Calculated properties

[vdW-DF2] KHF2 (R-3m): lowest optical phonon at the zone centre (negative if imaginary) = 141.7 cm⁻¹
[GFN1-xTB (tight binding)] SnSi2Ge3 (Cm), -2% biaxial strain in the (001) plane: lowest optical phonon at the zone centre (negative if imaginary) = 45.74 cm⁻¹
[DFT-PBEsol] ScAl₃N₄ (P3m1, no. 156): lowest optical phonon at the zone centre (negative if imaginary) = 119.6 cm⁻¹, mean lattice thermal conductivity at 300 K = 89.64 W/(m K), lattice thermal conductivity across the c axis at 300 K = 113.6 W/(m K), lattice thermal conductivity along the c axis at 300 K = 41.65 W/(m K), mean lattice thermal conductivity at 300 K with a single isotope of each element = 89.71 W/(m K)
[DFT-PBEsol] LiMgAuSe2 (Pccm): lowest optical phonon at the zone centre (negative if imaginary) = 29.33 cm⁻¹, mean electronic relative permittivity = 7.022, long-wavelength refractive index (mean over directions) = 2.650
[DFT-HSE06] Co₂PtPdSi₂ (P4mm, no. 99): lowest optical phonon at the zone centre (negative if imaginary) = 107.5 cm⁻¹
[N12] BaSrAg₂P₂ (P3̄m1, no. 164): lowest optical phonon at the zone centre (negative if imaginary) = 78.06 cm⁻¹
[MACE-MPA-0 (machine-learned potential)] Ti₂V₃Fe (R3̄m, no. 166) (remark: doubtful: it relaxed to a cell whose proportions differ from the given one's by over 8%): lowest optical phonon at the zone centre (negative if imaginary) = 112.0 cm⁻¹
[DFT-r2SCAN] PbSi₃CGe₃ (Pmm2, no. 25): lowest optical phonon at the zone centre (negative if imaginary) = 80.77 cm⁻¹
[DFT-PBEsol] Ca₂IrPtN₂ (Pmmm, no. 47): lowest optical phonon at the zone centre (negative if imaginary) = 62.22 cm⁻¹
[PET-OMAD-S (machine-learned potential)] Pt₅Au (P4/mmm, no. 123), at 5 GPa: lowest optical phonon at the zone centre (negative if imaginary) = 45.91 cm⁻¹
[DFT-r2SCAN] In6AlN7 (R3m): lowest optical phonon at the zone centre (negative if imaginary) = 41.89 cm⁻¹, mean lattice thermal conductivity at 300 K = 47.45 W/(m K), lattice thermal conductivity across the c axis at 300 K = 53.87 W/(m K), lattice thermal conductivity along the c axis at 300 K = 34.60 W/(m K), mean lattice thermal conductivity at 300 K with a single isotope of each element = 47.78 W/(m K)
[DFT-r2SCAN] Cs₄Sr₄AsPBi₂ (I4mm, no. 107): lowest optical phonon at the zone centre (negative if imaginary) = 19.77 cm⁻¹
[MACE-MPA-0 (machine-learned potential)] LaPdGeO (P4/nmm, no. 129) (remark: doubtful: it relaxed to a cell whose proportions differ from the given one's by over 8%): lowest optical phonon at the zone centre (negative if imaginary) = -63.48 cm⁻¹
[DFT-PBEsol] SrNiRuGe₂ (I4̄m2, no. 119), -3% biaxial strain in the (001) plane: lowest optical phonon at the zone centre (negative if imaginary) = 136.3 cm⁻¹
[DFT-r2SCAN] Y₆C₂NO₃ (C2/m, no. 12): lowest optical phonon at the zone centre (negative if imaginary) = 138.5 cm⁻¹
[SevenNet-0 (machine-learned potential)] SrPdPt₂O₆ (Cmmm, no. 65), +4.5% biaxial strain in the (100) plane, other dimensions held: lowest optical phonon at the zone centre (negative if imaginary) = 76.25 cm⁻¹
[MACE-MPA-0 (machine-learned potential)] cobalt monoboride (Pnma, no. 62), -1.5% biaxial strain in the (010) plane: lowest optical phonon at the zone centre (negative if imaginary) = 180.8 cm⁻¹
[DFT-HSE06] YMoSi (P4/nmm): lowest optical phonon at the zone centre (negative if imaginary) = 134.8 cm⁻¹
[DFT-HSE06] strontium disulfide (Immm, no. 71), on the lattice of BaS2 (remark: doubtful: two programs disagree under PBEsol): lowest optical phonon at the zone centre (negative if imaginary) = 82.33 cm⁻¹
[DFT-PBEsol] BaCaHg₂Al₂ (P3̄m1, no. 164): lowest optical phonon at the zone centre (negative if imaginary) = 59.63 cm⁻¹
[DFT-PBEsol] La3BiAs2 (Immm): lowest optical phonon at the zone centre (negative if imaginary) = 63.37 cm⁻¹
[GFN1-xTB (tight binding)] Ga₂AlInP₄ (Amm2, no. 38): lowest optical phonon at the zone centre (negative if imaginary) = 56.46 cm⁻¹
[DFT-HSE06] MgAg2SnSe4 (I-42m), +1% biaxial strain in the (100) plane, other dimensions held: lowest optical phonon at the zone centre (negative if imaginary) = 38.80 cm⁻¹
[r2SCAN+D3(BJ)] HfZrSnS₆ (P312, no. 149), on the lattice of HfZrSnSe6: lowest optical phonon at the zone centre (negative if imaginary) = 40.73 cm⁻¹
[DFT-PBEsol] ZnAl₂SeTe₃ (P1, no. 1), -2.25% uniaxial strain along [001], other dimensions held: lowest optical phonon at the zone centre (negative if imaginary) = 61.87 cm⁻¹, mean electronic relative permittivity = 8.386, long-wavelength refractive index (mean over directions) = 2.896
[AM05] Mg₃ZnTe₄ (P4̄3m, no. 215), +4.5% biaxial strain in the (111) plane: lowest optical phonon at the zone centre (negative if imaginary) = 58.23 cm⁻¹, mean electronic relative permittivity = 6.293, long-wavelength refractive index (mean over directions) = 2.509
[DFT-r2SCAN] zirconium germanate (I4₁md, no. 109): lowest optical phonon at the zone centre (negative if imaginary) = 36.68 cm⁻¹
[DFT-PBEsol] In2Ga2Al3As7 (R3m): lowest optical phonon at the zone centre (negative if imaginary) = 30.53 cm⁻¹, mean lattice thermal conductivity at 300 K = 15.34 W/(m K), lattice thermal conductivity across the c axis at 300 K = 18.66 W/(m K), mean lattice thermal conductivity at 300 K with a single isotope of each element = 15.41 W/(m K)
[DFT (LDA)] hafnium ditelluride (P6₃mc, no. 186): lowest optical phonon at the zone centre (negative if imaginary) = 21.90 cm⁻¹
[DFT-r2SCAN] ReInAl₂ (I4/mmm, no. 139): lowest optical phonon at the zone centre (negative if imaginary) = 71.78 cm⁻¹
[MACE-MPA-0 (machine-learned potential)] AgIn₂AsS₂ (I4̄m2, no. 119): lowest optical phonon at the zone centre (negative if imaginary) = 44.78 cm⁻¹
[DFT-PBEsol] Pb3CdTe4 (Pmmm): lowest optical phonon at the zone centre (negative if imaginary) = -31.00 cm⁻¹